Calculated properties

FeCo$_{4}$ (space group R$\bar{3}$m)
functional: r²SCAN+SOC
orbital moments (spins along c, Fe): 0.049 μB
orbital moments (spins along a, Fe): 0.050 μB

FeNi$_{8}$Si$_{2}$ (space group Immm)
functional: r²SCAN+SOC
orbital moments (spins along b, Fe): 0.049 μB
orbital moments (spins along a, Fe): 0.051 μB

Ba2GdSbO6 (space group R-3)
functional: r²SCAN+SOC
orbital moments (spins along c, Gd): 0.017 μB
orbital moments (spins along a, Gd): 0.017 μB

VFe$_{4}$Ge (space group C2/m)
functional: r²SCAN+SOC
orbital moments (spins along [103], V): -0.025 μB

SrMnF$_{6}$ (space group R$\bar{3}$m)
functional: r²SCAN+SOC
orbital moments (spins along c, Mn): -0.015 μB
orbital moments (spins along a, Mn): -0.016 μB

FeRh3Ga4 (space group P4/mmm)
functional: r²SCAN+SOC
orbital moments (spins along c, Fe): 0.063 μB
orbital moments (spins along a, Fe): 0.055 μB

SrFeAgP (space group P4/nmm)
functional: r²SCAN+SOC
orbital moments (spins along [1 −1 0], Fe): 0.060 μB
orbital moments (spins along c, Fe): 0.052 μB

Co$_{6}$NiRh (space group P$\bar{6}$m2)
functional: r²SCAN+SOC
orbital moments (spins along c, Rh): 0.050 μB
orbital moments (spins along a, Rh): 0.045 μB

Co$_{5}$Pt (space group P$\bar{6}$2m)
functional: r²SCAN+SOC
orbital moments (spins along c, Pt): 0.097 μB
orbital moments (spins along a, Pt): 0.092 μB

Ca2FeZnN (space group P4/mmm)
functional: r²SCAN+SOC
orbital moments (spins along c, Fe): 0.069 μB
orbital moments (spins along a, Fe): 0.027 μB

Ti2FePt9 (space group P4/mmm)
functional: r²SCAN+SOC
orbital moments (spins along a, Fe): 0.056 μB
orbital moments (spins along c, Fe): 0.054 μB

MnZnGa$_{2}$ (space group P4/mmm)
functional: r²SCAN+SOC
orbital moments (spins along c, Mn): 0.016 μB
orbital moments (spins along a, Mn): 0.015 μB

Mo$_{2}$CoNi$_{6}$ (space group C2/m)
functional: r²SCAN+SOC
orbital moments (spins along [0.07 0 1], Co): 0.048 μB
orbital moments (spins along [1 0 0.36], Co): 0.053 μB

HfFeZn$_{2}$ (space group Cmcm)
functional: r²SCAN+SOC
orbital moments (spins along b, Hf): -0.008 μB
orbital moments (spins along b, Fe): 0.065 μB
orbital moments (spins along c, Hf): -0.039 μB

Sc$_{3}$FeZn$_{2}$ (space group P4/mmm)
functional: r²SCAN+SOC
orbital moments (spins along c, Fe): 0.055 μB
orbital moments (spins along a, Fe): 0.059 μB

YMoMnSi$_{2}$ (space group I$\bar{4}$m2)
functional: r²SCAN+SOC
orbital moments (spins along c, Mn): 0.027 μB
orbital moments (spins along a, Y): -0.007 μB
orbital moments (spins along a, Mo): 0.011 μB
orbital moments (spins along a, Mn): 0.018 μB